{"compound": "BaPtCdGa₂", "space_group": "I4̄m2", "method": "PET-OMat-S (machine-learned potential)", "remark": "without LO-TO splitting", "highest phonon wavenumber at q = 0 (without LO–TO splitting) [cm-1]": 183}
{"compound": "Mn₃AsCl₂Br", "space_group": "Pm", "method": "MACE-MPA-0 (machine-learned potential)", "remark": "without LO-TO splitting", "highest phonon wavenumber at q = 0 (without LO–TO splitting) [cm-1]": 261}
{"compound": "Cd4MgSTe4", "space_group": "R3m", "method": "PET-OMAD-S (machine-learned potential)", "remark": "without LO-TO splitting", "highest phonon wavenumber at q = 0 (without LO–TO splitting) [cm-1]": 273}
{"compound": "Hf4ZnC3", "space_group": "P63/mmc", "method": "MACE-MPA-0 (machine-learned potential)", "remark": "without LO-TO splitting", "highest phonon wavenumber at q = 0 (without LO–TO splitting) [cm-1]": 626}